First-principles data

When Ti4Si (Fmmm) is calculated with DFT-r2SCAN, the energy of formation is -0.4 eV per atom.
We ran DFT-r2SCAN on monoclinic Cu2SiS3 (Cc, No. 9) and found that its energy of formation is -0.6 eV per atom.
When AuGeNbO5 (P21/c) is calculated with r²SCAN+rVV10, the energy of formation is -1.9 eV per atom.
When hexagonal delafossite CuYO2 is calculated with r²SCAN+U, the energy of formation is -2.7 eV per atom.
When Cu9Ge (P-1, No. 2) is calculated with DFT-r2SCAN, the energy of formation is 0.0 eV per atom.
When Au2CuGeP2 (P-1, No. 2) is calculated with r²SCAN+rVV10, the energy of formation is -0.1 eV per atom.
We ran DFT-r2SCAN on EuNi3N3 (Pmm2) and found that its energy of formation is -0.3 eV per atom.
We ran r²SCAN+rVV10 on GaNbSbO5 (C2/c) and found that its energy of formation is -2.2 eV per atom.
We ran DFT-r2SCAN on AlCo4Fe2Ge (Amm2, No. 38) and found that its energy of formation is -0.3 eV per atom.
We ran DFT-PBEsol on Al4CrC4 (P2_1/m, No. 11) and found that its energy of formation is 0.1 eV per atom.
When NaNi4O8 (C2/m) is calculated with DFT-r2SCAN, the energy of formation is -1.1 eV per atom.
We ran r²SCAN+rVV10 on Au5Ge2As3 (P-1, No. 2) and found that its energy of formation is 0.0 eV per atom.
We ran DFT-r2SCAN on NdYSc2O6 (R3) and found that its energy of formation is -3.8 eV per atom.
We ran DFT-r2SCAN on Os3Zr5La7O28 (R-3m, No. 166) and found that its energy of formation is -3.1 eV per atom.
We ran DFT-r2SCAN on GaCoCr2 (Pmma, No. 51) and found that its energy of formation is 0.0 eV per atom.
When IrOF4 (P-3c1, No. 165) is calculated with DFT-r2SCAN, the energy of formation is -1.4 eV per atom.
When MoBaSe4 (P4/nbm, No. 125) is calculated with DFT-r2SCAN, the energy of formation is -1.0 eV per atom.
We ran DFT-r2SCAN on La6Sr13O19 (R-3, No. 148) and found that its energy of formation is -3.0 eV per atom.
We ran r²SCAN+U on Na6NiO4 (Cmc21) and found that its energy of formation is -1.4 eV per atom.
When MnFeO3H (Pna2_1, No. 33) is calculated with r²SCAN+U+rVV10, the energy of formation is -1.6 eV per atom.
We ran r²SCAN+rVV10 on Sn2AuSiAs3 (Pc, No. 7) and found that its energy of formation is -0.1 eV per atom.
When TaGd2O5 (Cm, No. 8) is calculated with DFT-r2SCAN, the energy of formation is -3.4 eV per atom.
We ran r²SCAN+U on Sc2GaTiO6 (R-3) and found that its energy of formation is -3.3 eV per atom.
We ran r²SCANh on TiBaS3 (Pnma, No. 62) and found that its energy of formation is -2.0 eV per atom.